Computed values

SrCaFe₂O₅ in Pna2₁ by r²SCAN+U -> quadrupole coupling size (Ca) 2.55 MHz, highest NQR line (Ca) 0.544 MHz
V₂CrZn in P4/mmm by DFT-r2SCAN -> quadrupole coupling size (Cr) 10.3 MHz, highest NQR line (Cr) 5.16 MHz, field gradient Vzz (Zn) -1.25 ×10²¹ V/m², field gradient's asymmetry (Zn) 0.00, quadrupole coupling size (Zn) 3.70 MHz, highest NQR line (Zn) 1.11 MHz
RbSb(PO₄)₂ in P3̄ by DFT-r2SCAN -> quadrupole coupling size (Sb) 10.9 MHz, highest NQR line (Sb) 3.28 MHz, field gradient Vzz (P) -5.73 ×10²¹ V/m², field gradient's asymmetry (P) 0.00
Sc₃GaN in Cmcm by DFT-r2SCAN -> quadrupole coupling size (N) 0.138 MHz, highest NQR line (N) 0.128 MHz
K2LiGeBr5 in Cmc21 by r²SCAN+rVV10 -> quadrupole coupling size (Ge) 21.6 MHz, highest NQR line (Ge) 3.57 MHz
Ti2Bi in I4/mmm by DFT-r2SCAN -> quadrupole coupling size (Bi) 13.6 MHz, highest NQR line (Bi) 2.26 MHz
CrVWO₆ in P3̄1c by r²SCAN+U -> quadrupole coupling size (O) 2.61 MHz, highest NQR line (O) 0.703 MHz
SrPdSn4 in Cmcm by DFT-r2SCAN -> quadrupole coupling size (Pd) 22.7 MHz, highest NQR line (Pd) 6.79 MHz
BaZnAs2 in I4/mmm by r²SCAN+rVV10 -> quadrupole coupling size (Zn) 2.70 MHz, highest NQR line (Zn) 0.809 MHz
NiCo₃Se₄ in P4̄3m by DFT-r2SCAN -> quadrupole coupling size (Co) 65.6 MHz, highest NQR line (Co) 14.0 MHz, field gradient Vzz (Se) 7.52 ×10²¹ V/m², field gradient's asymmetry (Se) 0.41
Na2HfTeO6 in R-3 by DFT-r2SCAN -> quadrupole coupling size (O) 6.91 MHz, highest NQR line (O) 2.07 MHz
Ba₂CuGa in R3m by r²SCAN+rVV10 -> quadrupole coupling size (Ga) 3.59 MHz, highest NQR line (Ga) 1.79 MHz